DFT results

hexagonal ZrNbN<sub>2</sub> in No. 187 by r2SCAN → mean atomic volume 11.3 Å3/atom
trigonal Co<sub>2</sub>CuHf<sub>3</sub> in No. 164 by PET-OMat-S (machine-learned potential) → second-order elastic constant C<sub>44</sub> 44.74 GPa, ν<sub>H</sub> 0.359, longitudinal wave velocity of the polycrystalline aggregate 4.074 km s⁻¹, transverse elastic wave velocity in the polycrystal 1.912 km s⁻¹, Debye temperature derived from elastic moduli 254.1 K
hexagonal Co<sub>2</sub>Nb in No. 194 by HSE06 → magnetic moment per atom 1.40 μB/atom
hexagonal HfN in No. 194, -1.5% strain applied along the [0001] axis by r2SCAN → strain averaged over the two transverse directions 0.257 %
Y3Pd2In3 in P-62m, -1.6% biaxial strain in the (0001) plane by HSEsol → mean atomic volume 22.4 Å3/atom
tetragonal Pt<sub>2</sub>Co<sub>2</sub>Fe<sub>3</sub>Mn<sub>3</sub> in No. 99 by PET-OMat-S (machine-learned potential) → incompressibility 176 GPa
VW3Se8 in Pmm2, -1% biaxial strain in the (010) plane by r2SCAN+D3(BJ) → unit-cell edge length a 3.270 angstrom, cell parameter along the b axis 12.95 angstrom, c-axis length 5.673 angstrom, crystal density 8.532 g cm⁻³, mean nearest-neighbour distance 2.503 angstrom, shortest bond length from Se to its first coordination sphere 2.465 angstrom
orthorhombic Al<sub>7</sub>FeMn<sub>4</sub>Lu in No. 44 by PBE → unit-cell edge length a 5.021 angstrom, cell parameter along the b axis 8.694 angstrom, c-axis length 8.688 angstrom
monoclinic Al<sub>2</sub>Hf<sub>6</sub>PN in No. 12 by PBEsol → E<sub>f</sub> -0.84 eV atom⁻¹
LaCu2BiO2Se2 in Cmm2 by PBEsol+D3(BJ) → photon energy at which the absorption coefficient reaches 10 μm⁻¹ 1.652 eV, reflectivity R(λ = 589 nm) 36.75 %, refractive index at a wavelength of 589 nm 3.731, imaginary refractive index (589 nm) 1.102, refractive index at a wavelength of 193 nm 1.796, imaginary refractive index (193 nm) 2.272
Rb3KCu2P2 in Pm by PET-MAD-S 1.6+D3(BJ) (machine-learned potential) → lowest Γ-point phonon frequency excluding acoustic modes (imaginary reported as negative) 64.14 cm⁻¹
hexagonal SnCrO<sub>2</sub> in No. 194, ferromagnetic alignment by LDA → maximum site-projected spin moment 2.787 Bohr magnetons